Simulation summary

* gaseous RuCl2F2: PBE0-D3(BJ)//ωB97X-D3(BJ) energy of the triplet relative to the quintet 13.8 kJ/mol, energy of the singlet relative to the quintet 26.7 kJ/mol